Tl3Pr2TmTe6 (space group #12) was studied in r2SCAN+rVV10, where its effective electron mass at 2° to the a direction equals 0.42 m₀, its electron effective mass me* along the b direction equals 0.59 m₀ and its effective mass of electrons at an angle of 2° to the normal of the ab plane equals 3.1 m₀.

Sc4AuAsSe2 (space group #10) was studied in DFT-r2SCAN, where its calculated band gap equals 0.0 eV.

Cu2Ga2Se3S (space group #5) was studied in DFT-r2SCAN, where its shear elastic modulus equals 33.8 GPa, its Young's modulus of elasticity equals 88.0 GPa, its Poisson's ratio (μ) equals 0.30, its theoretical density equals 5.30 g/cm^3, its bulk modulus (K) equals 73.3 GPa and its elastic anisotropy index Aᵁ equals 0.79.

GdV2O4 (space group C2) was studied in r2SCAN+U, where its stiffness coefficient c44 equals 56.4 GPa, its stiffness coefficient c55 equals 84.5 GPa, its stiffness coefficient c66 equals 75.5 GPa, its stiffness coefficient c15 equals -0.9 GPa, its stiffness coefficient c25 equals -1.8 GPa and its stiffness coefficient c35 equals 1.3 GPa.